With ωB97M-V//ωB97X-D3(BJ), we obtain for gaseous Mo(C2H4) (name: (ethylene)molybdenum) a ground-state spin multiplicity of 5.
With ωB97M-V//r2SCAN+rVV10, we obtain for clean amorphous InGaZnO<sub>4</sub> with adsorbed Si<sub>2</sub>Cl<sub>6</sub> (adsorbed without dissociation, 0.86/nm²) (remark: not checked against measurements; one small patch, and a learned potential made the glass; at best metastable, as a reacted form is lower in r2SCAN+rVV10) an adsorption energy (negative if bound) of -2.13 eV.
Calculations on an Al atom (bonded to 5 O at 1.81 to 1.93 Å; 3.4 Å into the amorphous Al2O3 from the interface) in a stack of Ga-terminated GaAs(001) capped with Al<sub>2</sub>O<sub>3</sub> with PBEsol ΔSCF on HSE06 geometries (remark: atoms' shifts narrowly missed their lab check; one small model of the interface; the frozen core made Al's shifts 12% off in test molecules) yield a core-level Al 2p binding-energy shift (relative to the mean line inside the amorphous Al2O3) of 0.01 eV, an initial-state part of the Al 2p shift (relative to the mean line inside the amorphous Al2O3) of 0.12 eV and a final-state (screening) part of the Al 2p shift (relative to the mean line inside the amorphous Al2O3) of -0.11 eV.
With r2SCAN+rVV10, we obtain for hexafluorobutadiene adsorbed on bare rutile TiO2(110) (coverage 0.87 per nm², intact) (remark: the gap nearly closes, so it's sensitive to the cell and method) a deformation energy of the surface of 5.04 eV, a deformation energy of the adsorbate of 3.21 eV, an interaction energy of the deformed adsorbate and surface of -9.84 eV and a nonlocal dispersion term of the adsorption energy of -0.58 eV.
With r2SCAN ΔSCF on r2SCAN+rVV10 geometries, we obtain for a C atom (bonded to 3 H and C) of intact adsorbed BuSH on adsorbate-free Cu (111) facet (adsorbed at an areal density of 1.14/nm²) (remark: not checked against measurements) an initial-state part of the C 1s shift (relative to C bonded to 3 H and C in gaseous BuSH, after adding the adsorbate-free surface's work function) of 0.85 eV.
With HISS, we obtain for an antimony substitutional on nitrogen in β-Si<sub>3</sub>N<sub>4</sub> (3-fold Si-coordinated N site, mean distance 1.74 Å, total magnetic moment 1 μB for q = -3 and 0 μB for q = -4) (remark: it has rearranged away from the named sites; one charge is never the lowest (negative U); an unsure charge correction) a mass-weighted displacement ΔQ between the charge states (-3/-4) of 3.88 amu^½ Å and a largest displacement of an atom between the charge states (-3/-4) of 0.29 Å.
Calculations on S occupying a single Ru vacancy in CsCl-type RuSi, 0.2 Å below the mixed Ru–Si termination of the (110) surface (relaxed S position: off-site) with RPBE on rescaled rev-vdW-DF2 geometries (remark: the same calculation in rev-vdW-DF2 missed its lab check on pure metals) yield a substitution energy (S taken from gaseous H2S minus H2, Ru returned to solid Ru) of 0.70 eV and a segregation energy (from the like site 4.2 Å deep, negative if this site is favored) of -3.88 eV.
Calculations on the capture of a free electron by vapor-phase Pt(C<sub>2</sub>H<sub>4</sub>)(CO)<sub>3</sub> with dissociation to Pt(CO)<sub>3</sub>⁻ + C<sub>2</sub>H<sub>4</sub> with r2SCAN-D4//ωB97X-D3(BJ) (remark: not checked against measurements) yield a thermochemical threshold energy at 0 K of -1.19 eV.